Calculated properties

Calculations on WMo₂ReSe₈ (Pmm2, no. 25) with LDA yield an electronic DOS in a window of about ±0.4 eV centered on the Fermi energy of 0.224 states/eV per atom.
Calculations on rhombohedral antimony with WC (remark: doubtful) yield an electronic DOS in a window of about ±0.4 eV centered on the Fermi energy of 0.163 states/eV per atom.